First-principles data

compound, space group, case, theory, result, experiment
BeMg4Se3Te2, Imm2, -, LDA, mean atomic volume 26.0 A^3/atom, -
ZrTiS4Br4, C2, -, PBEsol+DMFT, max. long-lived d moment (PM state) 0.060 μ_B; instantaneous d-shell moment (maximum over sites) 1.409 μ_B, -
CaAu3Si, I4mm, -, PBEsol, bulk modulus 100 GPa, -
SrO (strontium oxide), P42/mnm, -, HSE06, computed direct band gap 3.627 eV, "SrO (phase not stated): smallest direct gap = 5.79 eV (2 K, at X)"
NbW3CN3, P3m1, -, PBEsol, electronic density of states near the Fermi level (within about 0.2 eV) 0.381 states/eV per atom; Voigt–Reuss–Hill shear modulus 194.3 GPa; Hill Young's modulus E_H 498.6 GPa; C11 656.5 GPa; C12 204.9 GPa; C13 243.9 GPa, -
Pb3Si5 (lead silicide), I-42m, -, r2SCAN, wavenumber of the lowest-lying optical phonon at the Brillouin zone centre (negative if imaginary) 52.22 cm-1, -
tetragonal perovskite strontium hafnate, -, ε_biax = +4.5% in the (100) plane, PBEsol, wavenumber of the lowest-lying optical phonon at the Brillouin zone centre (negative if imaginary) -59.26 cm-1; average ε_∞ 4.507; polarization-averaged long-wavelength refractive index 2.123, -
ZrAu intermetallic, P4/nmm, -, HSE06, wavenumber of the lowest-lying optical phonon at the Brillouin zone centre (negative if imaginary) 93.84 cm-1, -
TeP2O6F2, P-3, ε_biax = +1% in the (0001) plane, HSE06+D3, lattice constant a 5.265 Å; lattice constant c 6.728 Å; theoretical density 3.326 g/cm^3; ⟨d_NN⟩ 1.574 Å; shortest Te–X distance (X in the first shell) 2.135 Å; distance from Te to its farthest first-shell neighbor 2.135 Å, -
AlTe (aluminum monotelluride), C2/m, -, HSE06, electronic density of states near the Fermi level (within about 0.4 eV) 0.377 states/eV per atom, -
ZrWTi2 intermetallic, Fm-3m, -, LDA, mean atomic volume 16.5 A^3/atom, -
Mg2GeO4, Fd-3m, -3% uniaxial strain along [001], BLYP, wavenumber of the lowest-lying optical phonon at the Brillouin zone centre (negative if imaginary) 182.6 cm-1, -